First-principles data

Within DFT (r2SCAN), La2SiO5 (C2/c) is found to have a shortest center-to-vertex distance in the Si coordination polyhedron of 1.625 Å and a longest center-to-vertex distance in the Si coordination polyhedron of 1.651 Å.